| crystal | symmetry | functional | result |
|---|---|---|---|
| Co₃TaSc₂ | Cmmm, No. 65 | DFT-r2SCAN | compression modulus 136 GPa |
| HgMg₂Te₃(112̄0) surface | P3m1, No. 156 | r2SCAN+rVV10 | ionization potential (IP) 5.61 eV |